DFT results

orthorhombic AgBr5PbTl2 [Cmc21, no. 36]; r²SCAN+rVV10; band centre from the valence band top (filled shells, Pb 6s): -6.75 eV; electrons per atom (filled shells, Pb 6p): 1.4; electrons per atom (filled shells, Br 4p): 5.4; band centre from the valence band top (filled shells, Br 4p): -1.97 eV
orthorhombic C18H10FeN6Ni [Pnnm, no. 58]; r²SCAN+rVV10; electrons per atom (filled shells, N 2p): 3.5; band centre from the valence band top (filled shells, N 2p): -5.10 eV; electrons per atom (filled shells, H 1s): 0.6; band centre from the valence band top (filled shells, H 1s): -7.21 eV
filled skutterudite As12Fe4La; DFT-r2SCAN; mean Bader charge (La): 1.59 e; mean Bader charge (Fe): 0.25 e; mean Bader charge (As): -0.21 e
Ta3C2As [P63/mmc]; DFT-r2SCAN; interband ε2 (3 eV): 13; interband ε2 (5 eV): 8.6
monoclinic Co4Fe3V2 [C2/m, no. 12]; DFT-r2SCAN; net moment: 1.4 μB/atom
tetragonal NpSb [P4/mmm, no. 123]; r²SCAN+rVV10; reflectance (450 nm): 48 %; reflectance (550 nm): 47 %; reflectance (633 nm): 47 %; reflectance (650 nm): 47 %
monoclinic Te4Ti2V [Cm, no. 8]; DFT-r2SCAN; energy above hull: 28 meV/atom; cohesive energy: 4.08 eV/atom; density: 6.19 g/cm³; formation energy with spin-orbit coupling: -0.773 eV/atom
tetragonal Al4NbTi5 [P4/mmm, no. 123]; DFT-r2SCAN; resistivity times mean free path along worst axis: 118 ×10⁻¹⁶ Ω m²; spin polarisation of current: -2 %